DFT results

Within PBEsol, Pb3P4 [P-43m] is found to have a cell volume per atom of 25.7 Å³ per atom.

Within vdW-DF2, Ir₂Ni [P3̄m1] is found to have a cell volume per atom of 14.7 Å³ per atom.

Within HSE06, AlFe₃InSi₃ [P1̄] ((001) biaxial strain, ε = +2%) is found to have a cell volume per atom of 12.9 Å³ per atom.

PdSSi [Pca2₁] was studied in PET-OMat-S (machine-learned potential), where its cell volume per atom equals 16.7 Å³ per atom.

Within HSE06, BiCl₆Cu₂Tl [R3̄] is found to have a cell volume per atom of 30.9 Å³ per atom.

C₂IKN₂ [C2/m] (under uniaxial strain of -1% in the [010] direction) was studied in PBEsol, where its cell volume per atom equals 24.8 Å³ per atom.

Within r2SCAN, BaLaPSe [R3m] is found to have a cell volume per atom of 32.1 Å³ per atom.

Within SevenNet-0 (machine-learned potential), Hf₂PtRu [Pmmm] (remark: doubtful: it relaxed to a cell whose proportions differ from the given one's by over 8%) is found to have a cell volume per atom of 17.6 Å³ per atom.

Cr₂Ta₅ [R3̄m] ((0001) biaxial strain, ε = +1.5%) was studied in PET-OMAD-S (machine-learned potential), where its cell volume per atom equals 16.0 Å³ per atom.

Within r2SCAN, Cu₂MnS₃SeSi [Cm] is found to have a cell volume per atom of 19.1 Å³ per atom.

Ag₂CdSeSiTe₃ [P1] (P1 ordering, 42% unlike pairs) was studied in r2SCAN, where its cell volume per atom equals 30.0 Å³ per atom.

Si2C3 [Imma] (+1.6% biaxial strain in the (010) plane) was studied in r²SCAN+D3(BJ)-ATM, where its cell volume per atom equals 11.3 Å³ per atom.

Li₄S₄Ti [I4̄2m] was studied in LDA, where its cell volume per atom equals 19.1 Å³ per atom.

Al₅CuTi₄ [P4/mmm] was studied in r2SCAN, where its cell volume per atom equals 15.4 Å³ per atom.

CuPd₂Pt₃ [P3̄m1] (under an applied pressure of 3 GPa) was studied in vdW-DF-C09, where its cell volume per atom equals 14.2 Å³ per atom.

Within HSE06+D3(BJ), Pd₃S₈Ta₂ [P3̄m1] is found to have a cell volume per atom of 22.8 Å³ per atom.

AsLaS₄ [I4₁/a] was studied in PBEsol, where its cell volume per atom equals 22.8 Å³ per atom.

Within r2SCAN, Ag₅Pd₃ [Amm2] is found to have a cell volume per atom of 16.3 Å³ per atom.

GeIn₂O₆Zn [P6̄m2] was studied in MACE-MPA-0 (machine-learned potential), where its cell volume per atom equals 12.5 Å³ per atom.

CuAl8 [I4/mmm] was studied in r²SCAN+D3(BJ), where its cell volume per atom equals 15.1 Å³ per atom.

AgIn₄Ni₇ [Imm2] (under an applied pressure of 2.5 GPa) was studied in MACE-MPA-0 (machine-learned potential), where its cell volume per atom equals 14.5 Å³ per atom.

S₈TaV₂W [P3m1] was studied in rVV10, where its cell volume per atom equals 18.7 Å³ per atom.

BrCsFeI₂ [C2/m] (parallel spin alignment) was studied in PBEsol+U, where its cell volume per atom equals 40.2 Å³ per atom.

Hf5RhIr4 [P4/mmm] was studied in PBEsol, where its cell volume per atom equals 16.9 Å³ per atom.